DFT (r2SCAN) gives a (110)-oriented surface of cubic Mo3Al2C (space group P4_132) a r²SCAN adsorption energy of H of -0.91 eV, an adsorption energy of OH calculated with the r²SCAN functional of -1.644 eV and a r2SCAN adsorption energy of H relative to that of OH of 0.74 eV.
DFT (r2SCAN) predicts that a (110)-oriented surface of monoclinic BaRu2O8 (space group C2/m) has a r²SCAN adsorption energy of H of -1.079 eV.
DFT (r2SCAN) gives a (001)-oriented surface of tetragonal Pd5CdP (space group P4/mmm) a r²SCAN adsorption energy of H of -0.49 eV, an adsorption energy of CO calculated with the r²SCAN functional of -1.548 eV and a r2SCAN adsorption energy of H relative to that of CO of 1.06 eV.
DFT (r2SCAN) gives a (10-11)-oriented surface of ε-TaN (space group P-62m) a r²SCAN adsorption energy of H of -1.02 eV.
DFT (r2SCAN) predicts that a (110)-oriented surface of tetragonal FeCo5Al4 (space group P4/mmm) has a r²SCAN adsorption energy of H of -0.68 eV, a r²SCAN adsorption energy of S of -2.18 eV and a r2SCAN adsorption energy of H relative to that of S of 1.50 eV.
DFT (r2SCAN) gives a (10-12)-oriented surface of hexagonal HfBeSi (space group P6_3/mmc) a r²SCAN adsorption energy of H of -1.30 eV, a r²SCAN adsorption energy of N of -2.51 eV and a r2SCAN adsorption energy of H relative to that of N of 1.21 eV.
DFT (r2SCAN) gives the (112) surface of Ta2Si (space group I4/mcm) a r²SCAN adsorption energy of H of -1.35 eV, an adsorption energy of OH calculated with the r²SCAN functional of -2.497 eV and a r2SCAN adsorption energy of H relative to that of OH of 1.15 eV.
DFT (r2SCAN) gives a (100)-oriented surface of monoclinic Pr4Mg3Ru2 (space group P2/m) a r²SCAN adsorption energy of H of -0.51 eV, an adsorption energy of CH3 calculated with the r²SCAN functional of 0.24 eV and a r2SCAN adsorption energy of H relative to that of CH3 of -0.75 eV.
DFT (r2SCAN) predicts that a (001)-oriented surface of tetragonal Hf2AlSi2 (space group P4/mbm) (slab: large) has a r²SCAN adsorption energy of H of -0.98 eV.
DFT (r2SCAN) predicts that the (10-11) surface of hR24-WB3 (space group R-3m) has a r²SCAN adsorption energy of H of -1.39 eV, an adsorption energy of OH calculated with the r²SCAN functional of -1.89 eV and a r2SCAN adsorption energy of H relative to that of OH of 0.50 eV.
DFT (r2SCAN) predicts that a (001)-oriented surface of orthorhombic SrCoAl4 (space group Pmma) has a r²SCAN adsorption energy of H of -0.81 eV.
DFT (r2SCAN) gives the (110) surface of Rh2TaGa (space group Fm-3m) (slab: large) a r²SCAN adsorption energy of H of -0.70 eV, an adsorption energy of CO calculated with the r²SCAN functional of -1.833 eV and a r2SCAN adsorption energy of H relative to that of CO of 1.14 eV.